Fe5PtCoNi3 in No. 99; DFT (PBEsol); magnetization M: 1.69 μB/atom
Pd3FePt4 in P4/mmm, on the lattice of Mn3FePt4; DFT (PBEsol); magnetization M: 0.45 μB/atom
Hf2ZrCrN4 in No. 47; MS1; magnetization M: 0.34 μB/atom
PtNi7 in No. 187, -1.2% (0001) biaxial strain; DFT (PBEsol); magnetization M: 0.60 μB/atom
TaNbVWTe8 in No. 8, +3% (100) biaxial strain; rVV10 (remark: doubtful); magnetization M: 0.14 μB/atom
Co3GaGe2 in No. 191; HSE03; magnetization M: 0.21 μB/atom
Fe4IrRhSi2 in No. 115; vdW-DF-cx; magnetization M: 1.17 μB/atom
HfVO4 in No. 119; DFT-LDA; magnetization M: 0.16 μB/atom
TaMn2In in No. 123, opposite spins on successive (100) layers; DFT (PBEsol); magnetization M: 0.00 μB/atom
YCo3 in No. 166; r2SCAN meta-GGA; magnetization M: 0.97 μB/atom; vs experiment: saturation moment per atom = 0.38 μB (crystalline, average Co moment)
manganese diselenide (MnSe2) in No. 164; LDA+SOC; magnetization M: 0.87 μB/atom; vs experiment: MnSe2 (P-3m1): saturation moment per atom = 1.3 μB (monolayer, film, approximate, MBE-grown on GaSe-seeded GaAs)
CrCo2Ni9 in No. 123; HISS; magnetization M: 1.12 μB/atom
VAsSiO in Pmma, on the lattice of CrAsSiO; DFT-LDA; magnetization M: 0.30 μB/atom
PdPt4Ni3 in No. 139, +0.5% (110) biaxial strain; r2SCAN meta-GGA; magnetization M: 0.59 μB/atom
RuCo5Cu2 in No. 71; LDA (VWN); magnetization M: 0.98 μB/atom
Nb2Co4Al3 in No. 164; DFT-LDA; magnetization M: 0.09 μB/atom